First-principles data

## HfO2, S migration by the interstitial mechanism, polar orthorhombic, charge +2
HSE results
remark: this method missed its lab check
energy barrier to migration along [0 0 1]: 1.27 eV